{"compound": "Fe₈Co", "space_group": "I4/mmm", "method": "DFT-r2SCAN", "u_rms,∥c(Fe, 298 K) [Å]": 0.068, "root mean square atomic displacement (Fe, ⊥ c, 298 K) [Å]": 0.067, "u_rms,∥c(Co, 298 K) [Å]": 0.064, "root mean square atomic displacement (Co, ⊥ c, 298 K) [Å]": 0.064}
{"compound": "Li₂SiF₆ (lithium silicofluoride)", "space_group": "P321", "method": "DFT-r2SCAN", "u_rms,∥c(Li, 298 K) [Å]": 0.130, "root mean square atomic displacement (Li, ⊥ c, 298 K) [Å]": 0.125, "u_rms,∥c(Si, 298 K) [Å]": 0.087, "root mean square atomic displacement (Si, ⊥ c, 298 K) [Å]": 0.080, "u_rms,∥c(F, 298 K) [Å]": 0.108, "root mean square atomic displacement (F, ⊥ c, 298 K) [Å]": 0.103}
{"compound": "Zr₂Ru₃Sb₂", "space_group": "R3m", "method": "DFT-r2SCAN", "u_rms,∥c(Zr, 298 K) [Å]": 0.060, "root mean square atomic displacement (Zr, ⊥ c, 298 K) [Å]": 0.060, "u_rms,∥c(Ru, 298 K) [Å]": 0.059, "root mean square atomic displacement (Ru, ⊥ c, 298 K) [Å]": 0.058, "u_rms,∥c(Sb, 298 K) [Å]": 0.062, "root mean square atomic displacement (Sb, ⊥ c, 298 K) [Å]": 0.060}
{"compound": "CaRh2P2", "space_group": "I4/mmm", "method": "DFT-r2SCAN", "u_rms,∥c(Ca, 298 K) [Å]": 0.074, "root mean square atomic displacement (Ca, ⊥ c, 298 K) [Å]": 0.079, "u_rms,∥c(Rh, 298 K) [Å]": 0.077, "root mean square atomic displacement (Rh, ⊥ c, 298 K) [Å]": 0.065, "u_rms,∥c(P, 298 K) [Å]": 0.069, "root mean square atomic displacement (P, ⊥ c, 298 K) [Å]": 0.068}